DFT results

## C15 TaV₂ (Fd-3m, #227), neutral H in an interstitial position, vanadium-rich, 24 atoms/cell
r²SCAN+SOC results
remark: doubtful: it includes the strain energy of another functional's geometry
formation energy E_f: -0.7 eV

## Sn₂GeSeTe₂ (P3m1, #156)
HSEsol results
calculated lowest direct band-gap energy E_dir: 0.583 eV